Computed values

Ba<sub>2</sub>ZnGa (R3m) by r²SCAN+rVV10 → monolayer thickness t (top to bottom atomic plane) 4.21 Å, relaxation strain of the exfoliated layer 1.8 %, interlayer d-spacing of the bulk 8.66 Å, nearest atom-pair distance across the interlayer gap 4.96 Å